{"compound": "Ni3Sn-type Ti3In", "system": "Bi on the Ti site (Bi_Ti), 1 in every 18 substituted", "method": "DFT-LDA", "remark": "doubtful: the average over energy may be far from the value at the Fermi level itself, and can even change the other way", "density of states within about 0.4 eV of the Fermi energy [states/eV per atom]": 1.286}
{"compound": "SiTe", "space_group": "P-3m1", "method": "HSE06 hybrid DFT", "remark": "doubtful", "density of states within about 0.4 eV of the Fermi energy [states/eV per atom]": 0.123}
{"compound": "trigonal Ir1 La1 Zn1", "space_group": "#157", "method": "mBEEF", "density of states within about 0.4 eV of the Fermi energy [states/eV per atom]": 0.483}
{"compound": "tetragonal Ag1 F6 Pd1 Rb2", "space_group": "#139", "system": "neutral native Ag interstitial (Ag_i), 30-site supercell", "method": "HSE06 hybrid DFT", "remark": "doubtful: the run may have ended in a false, metastable or unconverged electronic or spin state", "density of states within about 0.4 eV of the Fermi energy [states/eV per atom]": 0.120}
{"compound": "Y6PdIn2", "space_group": "P-62m", "system": "neutral B interstitial, 27-atom cell", "method": "r2SCAN+SOC", "density of states within about 0.4 eV of the Fermi energy [states/eV per atom]": 1.111}
{"compound": "tetragonal Ca4 Mg1", "space_group": "#87", "system": "neutral Mg on the Ca site (Mg_Ca), 25-site supercell", "method": "r2SCAN meta-GGA", "density of states within about 0.4 eV of the Fermi energy [states/eV per atom]": 1.004}
{"compound": "Pd7CuAu", "space_group": "Cm", "method": "GGA-PBEsol", "density of states within about 0.4 eV of the Fermi energy [states/eV per atom]": 1.372, "Hill shear modulus [GPa]": 55.84, "Hill Young's modulus E_H [GPa]": 153.1, "max. Γ phonon freq. (computed cell) [1/cm]": 211.2, "mixing energy relative to Pd7Cu2 and Pd7Au2 in the C2/m structure [meV/atom]": -1.215, "Poisson's ratio (Voigt–Reuss–Hill average)": 0.370}
{"compound": "rhombohedral CeC3O6H3", "space_group": "#160", "system": "neutral Li at an interstitial site (Li_i), 26-site supercell", "method": "r2SCAN meta-GGA", "density of states within about 0.4 eV of the Fermi energy [states/eV per atom]": 0.224, "spin polarization ratio near the Fermi energy [%]": 85.95, "total magnetization of the cell [μB]": 3, "highest spin moment of any atom [μB]": 1.092}
{"compound": "G-phase Ti6Ni7Al16", "system": "neutral Al vacancy defect (Vac_Al) (12-fold site), 29-site supercell", "method": "GGA-PBEsol", "density of states within about 0.4 eV of the Fermi energy [states/eV per atom]": 0.469}
{"compound": "Zr2VFe3", "space_group": "R-3m", "system": "W substituting for Zr, 1 in 8", "method": "DFT-LDA", "density of states within about 0.4 eV of the Fermi energy [states/eV per atom]": 1.264, "spin polarization ratio near the Fermi energy [%]": -12.59, "total magnetization of the cell [μB]": 11.54, "highest spin moment of any atom [μB]": 1.247}
{"compound": "monoclinic Hf1 Se3", "space_group": "#11", "method": "MS0", "density of states within about 0.4 eV of the Fermi energy [states/eV per atom]": 0.063}
{"compound": "tetragonal Cu2 Sb1 Ti1", "space_group": "#123", "system": "neutral Ti on the Sb site (Ti_Sb), 32-site supercell", "method": "r2SCAN meta-GGA", "density of states within about 0.4 eV of the Fermi energy [states/eV per atom]": 0.616}